DFT results

3C-SiC, lead substitutional on carbon (Pb_C), uncharged by r2SCAN + T-matrix and Boltzmann transport (remark: this method missed its lab check) → kL (300 K, defect conc. 1e17 cm⁻³) 500 W/(m K), lattice thermal conductivity at 300 K for a defect concentration of 1 × 10¹⁸ cm⁻³ 474 W/(m K), 300 K lattice thermal conductivity at a defect density of 1E19 cm-3 360 W/(m K), kph (300 K, defect conc. 1e20 cm⁻³) 151 W/(m K)